First-principles data

At the LDA level, Se substituting for Sb (next to 3 Cd and 1 Sb) in Cd3Tl2Sb3 (P-1) (1 in 12) (remark: doubtful: it includes the strain energy of another functional's geometry) shows a substitution energy E$_{sub}$ of -0.28 eV. According to PBEsol+D3(BJ), a neutral N vacancy (site 1 of 2) in Ga$_{6}$N$_{2}$P$_{3}$As (P3m1) (supercell size: 36 atoms, reference: pure elements) (remark: doubtful: it includes the strain energy of another functional's geometry) has a formation energy E$_{f}$ of 1.45 eV. At the r²SCAN level, In$_{2}$Ag$_{2}$Te$_{3}$S (C2) shows a ΔH$_{f}$ of -0.41 eV/atom. At the r²SCAN level, Ir at the Co position (site 1 of 8) in NbVCo$_{2}$Ge$_{2}$ (niobium vanadium cobalt germanide) (Pm) (on 1 of 16 sublattice sites) shows a substitution energy E$_{sub}$ of -0.14 eV. According to LDA, Ru$_{2}$B$_{3}$ (ruthenium boride) (P6$_{3}$/mmc) has a DOS near E$_{F}$ (about ±0.4 eV) of 0.201 states/eV per atom. At the OFR2 level, Ge substituting for C (next to 3 Nb and 3 V) in V2NbTa2C5 (R-3m) (1 in 20) (remark: doubtful: the cells may differ in a second way, such as a distortion that only some of them made, so their differences needn't come from the stated change) shows a DOS near E$_{F}$ (about ±0.4 eV) of 0.371 states/eV per atom. According to optB86b-vdW, Pt$_{10}$GeSi$_{4}$ (C2/m) has a DOS near E$_{F}$ (about ±0.4 eV) of 0.269 states/eV per atom. At the ωB97X level, PbZrO3 (R-3c) (remark: doubtful: the step to a band edge, which was taken from another method's bands, may not hold here) shows a median energy of optical transitions of 12.50 eV. At the HSE level, Ge substituting for C (2-fold site) in CsC2N5 (C2/c) (1 in 8) shows a substitution energy E$_{sub}$ of 3.68 eV. At the PET-OMat-S (machine-learned potential) level, a (100)-oriented surface of orthorhombic SnMgN$_{2}$ (film thickness 11.8 Å) shows a γ$_{surf}$ of 1.51 J/m^2. According to r²SCAN, a neutral Cd vacancy in Cd$_{3}$Zn$_{4}$Se$_{7}$ (cadmium zinc selenide) (R3) (supercell size: 42 atoms, reference: pure elements) (remark: doubtful) has a formation energy E$_{f}$ of 3.59 eV. According to GGA-PBEsol, PbAl$_{2}$S$_{4}$ (lead aluminum sulfide) (P4/nbm) has a ΔH$_{f}$ of -0.96 eV/atom.